Task: estimate the PBEsol result for GaAlNP in R3m.
Answer: formation energy -0.51 eV per atom